Simulation summary

1. Ir2W (space group Pnma): r2SCAN imaginary part of the dielectric constant due to interband transitions at 0.5 eV 89, imaginary part of the dielectric constant due to interband transitions at 0.75 eV 69, imaginary part of the dielectric constant due to interband transitions at 1 eV 47, imaginary part of the dielectric constant due to interband transitions at 1.25 eV 34, imaginary part of the dielectric constant due to interband transitions at 1.5 eV 33, imaginary part of the dielectric constant due to interband transitions at 2 eV 34
2. PdYZn (space group Pnma): r2SCAN imaginary part of the dielectric constant due to interband transitions at 0.5 eV 60, imaginary part of the dielectric constant due to interband transitions at 0.75 eV 54, imaginary part of the dielectric constant due to interband transitions at 1 eV 39, imaginary part of the dielectric constant due to interband transitions at 1.25 eV 34, imaginary part of the dielectric constant due to interband transitions at 1.5 eV 23, imaginary part of the dielectric constant due to interband transitions at 2 eV 13
3. Pt5RuTi2 (space group Pbam): r2SCAN imaginary part of the dielectric constant due to interband transitions at 3 eV 31, imaginary part of the dielectric constant due to interband transitions at 5 eV 7.1
4. AlBaMg3 (space group P21/m): r2SCAN imaginary part of the dielectric constant due to interband transitions at 3 eV 8.9, imaginary part of the dielectric constant due to interband transitions at 5 eV 2.1